DFT results

MgRh2ZnGa2 (P-3m1); BEEF-vdW; DOS within ~0.2 eV of EF: 0.430 states/eV per atom
iron zinc germanide Fe₂Zn₂Ge (P-3m1, trigonal); PBEsol; DOS within ~0.2 eV of EF: 0.602 states/eV per atom; spin polarization near the Fermi level: -7.45 %; G_Hill: 47.62 GPa; isotropic Young's modulus in the Voigt–Reuss–Hill (VRH) scheme: 125.8 GPa; c11: 214.5 GPa; c12: 112.5 GPa